Simulation summary

MgS3Zn2 in I-4m2 by PBEsol → formation energy -1.00 eV per atom
AlMoN2 in P3m1 by LDA (remark: doubtful: it includes the strain energy of another functional's geometry) → formation energy -0.91 eV per atom
Al3NiPtRh in P4mm by r2SCAN → formation energy -0.93 eV per atom
MoP3TaW in P3m1 by SevenNet-0 (machine-learned potential) → formation energy -0.66 eV per atom
GaHgO2 in P6_3/mmc by PBEsol → formation energy -1.21 eV per atom
alpha-MoB2 in P6/mmm by PBEsol → formation energy -0.34 eV per atom [lab value: formation enthalpy -96.2 kJ/mol (hexagonal, 298 K)]
TiIrAl2 in I-4m2 by PBE → formation energy -0.65 eV per atom
CTaW in R3m by r2SCAN → formation energy -0.27 eV per atom
C2MoNZr2 in P3m1 by r2SCAN → formation energy -0.90 eV per atom
Ag3Au in Fm-3m by SCAN → formation energy -0.03 eV per atom
B2HfNb in R-3m by PBEsol → formation energy -0.56 eV per atom
CuScSn in F-43m by WC (remark: doubtful: it includes the strain energy of another functional's geometry) → formation energy -0.61 eV per atom